Relaxed structures from a DFT study of the etch step *Zr + *OH + HCl(g) → *Zr-Cl + H2O(g) (HCl turning OH into H2O; once the site has reacted with 1 HCl) on bare monoclinic ZrO2(001)

They can include metastable forms, forms that only their symmetry keeps from distorting, and reference structures, such as a clean host or a free molecule. Many lattices were held, and may come from another functional. Learned potentials proposed many of the starting structures, and made any amorphous part.

A slab (2 Cl, 63 O and 32 Zr atoms), relaxed in r2SCAN+rVV10 with the first 24 atoms held:
97
Lattice="10.2553 0 0 0 10.4642 0 0 0 27.5" pbc="T T F"
O 4.068 3.734 6
O 9.196 3.734 6
O 4.068 8.966 6
O 9.196 8.966 6
O 1.314 1.067 6.239
O 6.441 1.067 6.239
O 1.314 6.299 6.239
O 6.441 6.299 6.239
Zr 2.827 5.001 6.896
Zr 7.954 5.001 6.896
Zr 2.827 10.233 6.896
Zr 7.954 10.233 6.896
Zr 0.121 2.426 7.085
Zr 5.249 2.426 7.085
Zr 0.121 7.658 7.085
Zr 5.249 7.658 7.085
O 1.55 3.726 7.686
O 6.678 3.726 7.686
O 1.55 8.959 7.686
O 6.678 8.959 7.686
O 3.697 1.302 7.989
O 8.825 1.302 7.989
O 3.697 6.534 7.989
O 8.825 6.534 7.989
O 3.956 3.995 8.606
O 9.088 3.995 8.577
O 3.957 9.227 8.606
O 9.079 9.219 8.608
O 0.933 1.578 8.959
O 6.058 1.574 8.963
O 0.928 6.816 8.982
O 6.057 6.811 8.987
Zr 2.506 2.823 9.498
Zr 7.638 2.822 9.481
Zr 2.499 8.069 9.499
Zr 7.621 8.072 9.513
Zr 4.809 0.239 9.814
Zr 9.947 0.227 9.806
Zr 4.808 5.461 9.832
Zr 9.935 5.457 9.812
O 1.235 4.172 10.341
O 6.344 4.147 10.364
O 1.234 9.399 10.356
O 6.349 9.408 10.365
O 3.271 1.303 10.714
O 8.397 1.293 10.704
O 3.256 6.555 10.75
O 8.37 6.533 10.765
O 8.777 3.877 11.122
O 3.648 3.898 11.211
O 3.606 9.115 11.225
O 8.723 9.09 11.232
O 0.563 1.057 11.614
O 5.692 1.097 11.652
O 0.48 6.247 11.688
O 5.624 6.277 11.694
Zr 7.255 4.981 12.125
Zr 2.083 10.243 12.146
Zr 7.235 10.244 12.146
Zr 2.096 4.982 12.152
Zr 9.626 2.488 12.447
Zr 4.526 2.5 12.502
Zr 4.356 7.636 12.5
Zr 9.469 7.583 12.544
O 0.965 3.605 13.033
O 0.686 8.989 13.028
O 6.029 3.732 13.116
O 5.805 9.034 13.061
O 3.002 1.333 13.332
O 8.15 1.295 13.323
O 2.796 6.536 13.393
O 7.853 6.506 13.446
O 8.544 3.931 13.699
O 3.275 4 13.893
O 3.111 9.184 13.897
O 8.243 9.191 13.896
O 0.339 1.535 14.306
O 5.382 1.646 14.397
O 0.004 6.797 14.372
O 5.192 6.799 14.426
Zr 2.001 2.563 14.814
Zr 7.148 2.681 14.806
Zr 1.459 8.102 14.86
Zr 6.678 8.137 14.889
Zr 4.209 0.128 14.973
Zr 9.316 0.16 14.984
Zr 3.736 5.671 15.137
Zr 8.688 5.533 15.201
O 0.382 9.406 15.843
O 2.823 1.138 15.923
O 7.281 4.297 15.9
O 5.548 9.429 15.857
O 8.081 1.301 15.952
O 2.622 6.951 16.028
O 7.859 7.093 16.064
Cl 0.492 4.211 16.226
Cl 3.886 3.888 16.823
